DFT results

Sn₂HfS₆ in #148, at 1 GPa
functional: PET-OMAD-S+D3(BJ) (machine-learned potential)
remark: without LO-TO splitting
maximum zone-center phonon frequency (no LO-TO splitting): 335 1/cm

AlSc₂N₃ in #139
functional: GAM
remark: without LO-TO splitting
maximum zone-center phonon frequency (no LO-TO splitting): 686 1/cm

Au₃Pt₂ in #166, +2% biaxial strain in the (0001) plane, other dimensions held
functional: DFT-PBEsol
remark: without LO-TO splitting
maximum zone-center phonon frequency (no LO-TO splitting): 156 1/cm

Pb₃GeS₃Se in #47
functional: PET-OMAD-S (machine-learned potential)
remark: without LO-TO splitting
maximum zone-center phonon frequency (no LO-TO splitting): 197 1/cm